DFT results

| Crystal | System | Theory | Result |
|---|---|---|---|
| first intermediate in the aqueous oxidation of the Si-Si bond of Si(OH)2-Si on an edge of a ten-atom cage cut from silicon and capped with H, as on a (100) face (a cluster model of silicon) by H2O2 with F⁻ | 3 further explicit waters, etchant at 1 mol/L, its parts already together, multistep oxidation; at this point: adduct | B3LYP-D4/C-PCM | Si-Si distance (bond to the leaving group) 2.461 Å; Si-F distance (new bond) 1.836 Å; angle between the new bond and the bond to the leaving group 174 degrees |
| the transition state in the aqueous oxidation of the Si-Si bond of SiH-Si at a corner of a ten-atom cage cut from silicon and capped with H, as on a (111) face (a cluster model of silicon) by H2O2 with HCl | 3 further explicit waters, etchant at 1 mol/L, its parts already together, one-step oxidation; at this point: 2 Si-O bonds form, Si-Si breaks, O-O breaks and 2 H transfers | B3LYP-D4/C-PCM | Si-Si distance (bond to the leaving group) 2.429 Å; magnitude of the imaginary frequency 452 cm-1; Si-O distance (forming bond) 2.626 Å; angle between the forming bond and the bond to the leaving group 45 degrees |